We ran transition-state theory on RPBE//r2SCAN+rVV10 on the reaction N2H4(g) → NH2* + NH2* (dissociative adsorption; NH2 goes to the N rest atom and NH2 to the Ga adatom) at an adatom and the nearest rest atom (bare Ga and bare N) on 2×2 Ga adatom structure of clean GaN(000-1) (1.05 nm² slab cell) (remark: r2SCAN+rVV10 missed its lab check on barriers) and found that its log10(rate/s⁻¹) per free site from the gas at 1 Torr, 700 °C is 0.5, its log10(rate/s⁻¹) per free site from the gas at 1 Torr, 900 °C is 0.8, its log10(rate/s⁻¹) per free site from the gas at 1 Torr, 1100 °C is 1.0, its log10 k_ads→TS (k in s⁻¹) at 700 °C is 6.7, its log10 k_ads→TS (k in s⁻¹) at 900 °C is 7.8 and its log10 k_ads→TS (k in s⁻¹) at 1100 °C is 8.5.
When an adlayer of atomic Si on Ni/Si-terminated NiSi(010) (axes b < a < c) (simulation cell of 1.16 nm² in the surface plane) is calculated with rev-vdW-DF2 (remark: at best metastable in rev-vdW-DF2), the Φ at 15.6 adsorbates per nm² is 4.47 eV, the average net Bader charge on each adsorbate at 15.6 nm^-2 is 0.06 e, the Φ at 17.3 adsorbates per nm² is 4.55 eV and the average net Bader charge on each adsorbate at 17.3 nm^-2 is 0.07 e.
We ran harmonic transition-state theory on rev-vdW-DF2 on the surface reaction MoCl₄_ads → MoCl₃_ads + Cl_ads on Mo(110) with 10.7 × 10¹⁴ cm⁻² of preadsorbed O (simulation cell of 1.12 nm² in the surface plane) (remark: this method missed its lab check on clean surfaces' barriers; the layer has a lower arrangement that the search missed; may be too fast, as any rise to the separated fragments isn't counted) and found that its log10(reaction probability per collision from the gas) at 300 °C, site blocking by the layer ignored is 0.0.
We ran PBE0-D3(BJ)//ωB97X-D3(BJ) on a reaction intermediate (MoO₂Cl₂ + BH₃ → MoH(O)(BH₂O)Cl₂, addition, gas phase) (S = 0, new bonds formed and old bonds not yet broken) (remark: not checked against measurements) and found that its enthalpy change from the free reactants at 298 K is -92.5 kJ/mol.